Calculations on Bi1 Li1 S2 (R-3m) (-0.75% (0001) biaxial strain) with GW (G0W0 from PBE) yield a calculated lowest direct band-gap energy E$_{dir}$ of 2.023 eV. With HISS, we obtain for Al1 Be2 Cu1 Te4 (I-42m) a calculated lowest direct band-gap energy E$_{dir}$ of 2.751 eV. Calculations on Al1 As1 P1 Sc1 (P3m1) with r2SCAN meta-GGA yield a calculated lowest direct band-gap energy E$_{dir}$ of 1.960 eV. With HSE06+D3(BJ), we obtain for S1 Se5 Zr3 (P3m1) a calculated lowest direct band-gap energy E$_{dir}$ of 1.480 eV.